Computed values

## Ga5InSSe5 (Cm, no. 8), 2D slab, number of layers: 1
HSE06+D3 results
calculated band-gap energy: 2.83 eV

## GaMo2Ta4Zn3 (Amm2, no. 38)
DFT-PBEsol results
calculated band-gap energy: 0.00 eV

## RbGeH3 (P21/m)
hybrid DFT (HSE06) results
calculated band-gap energy: 3.24 eV

## Cu2AlBSe4 (I-4), (100) surface, 8.1 Å film
HISS+SOC results
remark: doubtful: the cells may differ in a second way, such as a distortion that only some of them made, so their differences needn't come from the stated change
calculated band-gap energy: 2.50 eV

## Co2CrGe(110) surface (Fm-3m, no. 225), 4.0 Å thick film
DFT-PBEsol results
calculated band-gap energy: 0.00 eV

## F6PdZn(11-20) surface (R-3, no. 148), 12.5 Å thick film
TASK results
calculated band-gap energy: 1.02 eV

## Ca3Ag6Sn5Si (Fmm2)
DFT-PBEsol results
calculated band-gap energy: 0.00 eV

## Fe2Mo (P6_3/mmc, no. 194)
DFT (r2SCAN) results
calculated band-gap energy: 0.00 eV

## Be5MgNiO8 (Immm, no. 71)
HSE12 results
calculated band-gap energy: 3.96 eV

## BiI2O2Y (P4mm, no. 99), 2D slab, number of layers: 1
r2SCAN+D3(BJ) results
calculated band-gap energy: 2.32 eV

## CuNi2Sn4(10-11) surface (R-3m, no. 166), 7.1 Å thick film
hybrid DFT (HSE06) results
calculated band-gap energy: 0.00 eV

## ferrous pyrophosphate, thin (010)-oriented layer, thickness of about 12 Å, with substitution of the outermost Fe by Sn
DFT (r2SCAN) results
calculated band-gap energy: 1.02 eV

## AuCsSeTe2(010) surface (C2/c, no. 15), 13.2 Å thick film
DFT-PBEsol results
calculated band-gap energy: 0.82 eV

## FMnO3Sr2(100) surface (P4/nmm, no. 129), 3.8 Å thick film
hybrid DFT (HSE06) results
remark: not the ground state
calculated band-gap energy: 1.97 eV

## MnSeTe (P3m1, no. 156)
hybrid DFT (HSE06) results
calculated band-gap energy: 0.00 eV

## Hf3Pb (P6_3/mmc, no. 194)
hybrid DFT (HSE06) results
calculated band-gap energy: 0.00 eV

## Hf2RuSi2 (P4/mbm, no. 127)
hybrid DFT (HSE06) results
calculated band-gap energy: 0.00 eV

## MgCN2 (R-3m), (10-10) surface, 5.6 Å film
HISS results
remark: doubtful: the cells may differ in a second way, such as a distortion that only some of them made, so their differences needn't come from the stated change
calculated band-gap energy: 2.97 eV

## Fe4MgSn6(001) surface (I-42m, no. 121), 9.5 Å thick film
hybrid DFT (HSE06) results
calculated band-gap energy: 0.00 eV

## NbS6SnW (Cm, no. 8), 2D slab, number of layers: 1
HSE06+D3(BJ) results
calculated band-gap energy: 0.00 eV

## K2AgAuS2 (C2/m), (100) surface, 12.1 Å film
DFT (r2SCAN) results
calculated band-gap energy: 2.31 eV

## ordered Fe3Al0.5In1.5Si3 (P1, no. 1)
PBE0 results
calculated band-gap energy: 1.52 eV

## AsCuZn(11-20) surface (P6_3mc, no. 186), 8.2 Å thick film
hybrid DFT (HSE06) results
calculated band-gap energy: 0.80 eV

## AuGaS2 (Ibam)
HSE06+D3 results
calculated band-gap energy: 1.75 eV

## Sr8Cd2In2SnSi3 (Fmm2)
hybrid DFT (HSE06) results
calculated band-gap energy: 0.00 eV

## PtRh4(001) surface (I4/m, no. 87), 7.6 Å thick film
r2SCAN+SOC results
calculated band-gap energy: 0.00 eV

## ordered GeSe0.5Te0.5(010) surface (Cm, no. 8), 8.1 Å thick film
LAK results
calculated band-gap energy: 0.93 eV

## Ge2Zn2Zr(001) surface (Cmcm, no. 63), 5.7 Å thick film
DFT-PBEsol results
calculated band-gap energy: 0.00 eV

## cadmium polonide(110) surface (F-43m, no. 216), 7.1 Å thick film
hybrid DFT (HSE06) results
calculated band-gap energy: 1.53 eV

## AlOZr6(11-20) surface (R-3, no. 148), 8.4 Å thick film
hybrid DFT (HSE06) results
calculated band-gap energy: 0.00 eV

## NbW(010) surface (Cmmm, no. 65), 11.3 Å thick film
r2SCAN+rVV10 results
calculated band-gap energy: 0.00 eV

## CuPd2(001) surface (I4/mmm, no. 139), 11.0 Å thick film
HISS results
calculated band-gap energy: 0.00 eV